DFT results

a-InGaZnO4 (low density, 5.53 g/cc), Ga atom (neighbours O at 1.83, 1.85, 1.89 and 1.90 Å; nearest metal Ga at 2.66 Å; 2.74 Å from the defect) at an O vacancy (charge +2; the missing O was bonded to 1 In, 2 Ga and 1 Zn; nearest metals In at 2.4 Å, Ga at 2.5 Å, Zn at 2.5 Å, Ga at 2.7 Å and Ga at 3.3 Å) by HSE06 on r²SCAN geometries (remark: such values missed their lab check; a learned potential made the glass) => quadrupole coupling C_Q of ⁷¹Ga -23.4 MHz, field-gradient asymmetry η 0.51